{"formula": "gallium arsenide", "case": "Ta at an interstitial site, spin magnetic moments of 3 and 2 μB in charge states +2 and +1, respectively", "xc": "DFT-r2SCAN", "remark": "such energies were too low in their lab check", "vertical photoluminescence energy for electron capture at charge +2 [eV]": 0.14, "vertical optical transition energy for electron ionization at q = +1 [eV]": 0.48, "Eem^vert (h⁺ capture, initial q = +1) [eV]": 0.48, "vertical photoionization energy for hole emission from charge state +2 [eV]": 0.82}